ωB97M-V//ωB97X-D3(BJ) predicts that the gas-phase dissociation VEt4⁺ (rearranged) → VEt3 + C2H5⁺ (remark: not checked against measurements) has an E_diss at 0 K of 4.39 eV.
ωB97X-D3(BJ) gives the first-order saddle point on the gas-phase protolysis pathway from WO(NH2)3Cl + NH3 to WO(NH2)4 + HCl (on the singlet surface) an imag. freq. (abs. value) of 112 1/cm and a net charge of the first reactant fragment from Hirshfeld population analysis of -0.03 e.